Calculations on 33R-SiC (uniaxial [1-100] strain of -1%) with LDA yield a calculated band gap of 1.79 eV. Measurements on unstrained SiC (33R, R3m) find a band gap of 3.0 eV (4.2 K).